Formula  Symmetry  Functional  Bulk modulus [GPa]
W3In  Fm-3m  PET-MAD-S 1.6 (machine-learned potential)  244